We ran r2SCAN+rVV10 on RbTlAu2I4 (space group I222) and found that its effective mass of electrons is 1.00 m₀.
When MgGa2Se2S2 (space group R-3m) is calculated with r2SCAN+rVV10, the effective mass of electrons is 0.18 m₀.
When Fe(SeO3)2 (space group P21/c) is calculated with r2SCAN+U, the effective mass of electrons is 2.40 m₀.
We ran r2SCAN+U on LiNbO3-type FeScO3 (space group R3c) and found that its effective mass of electrons is 10.00 m₀.
When Zr3IBr7 (space group P3m1) is calculated with r2SCAN+rVV10, the effective mass of electrons is 2.50 m₀.
We ran r²SCAN on AgScSnS3 (space group Cmcm) and found that its effective mass of electrons is 0.63 m₀.
We ran r²SCAN on Li2EuSiSe4 (space group I-42m) and found that its effective mass of electrons is 0.41 m₀.
When KHg2UCl6 (space group Fm-3m) is calculated with r2SCAN+U, the effective mass of electrons is 19.00 m₀.
We ran r2SCAN+rVV10 on Ra3SrTe4 (space group Cmmm) and found that its effective mass of electrons is 0.42 m₀.
When TlNp2Br6 (space group C2/m) is calculated with r2SCAN+rVV10, the effective mass of electrons is 7.70 m₀.
When RbTl2NpF8 (space group I-4m2) is calculated with r²SCAN, the effective mass of electrons is 17.00 m₀.
When lutetium disilicate (space group P43212) is calculated with r²SCAN, the effective mass of electrons is 0.50 m₀.
We ran r²SCAN on Y5Ir2O12 (space group C2/m) and found that its effective mass of electrons is 21.00 m₀.
When Y3Ti4O12 (space group Pnma) is calculated with r2SCAN+U, the effective mass of electrons is 4.50 m₀.
We ran r2SCAN+rVV10 on K2NaInBr6 (space group P21/c) and found that its effective mass of electrons is 0.68 m₀.
We ran r2SCAN+U on RbV(SO4)2 (space group P-3) and found that its effective mass of electrons is 8.20 m₀.